Simulation summary

DFT-HSE06 run on alpha-Al2O3 (space group R-3c), C on Al's site next to Cl on O's site, charge +1, spin 1/2, about C1 symmetry, nucleus: Cl with 3 Al at 2.13 to 2.27 Å and 1 C at 2.39 Å, part of the defect, 2.39 Å from the atom with the most spin (remark: the sign means little, as η is near 1) finished: quadrupole coupling eQVzz/h of ³⁵Cl = 11.1 MHz, field-gradient asymmetry η = 0.94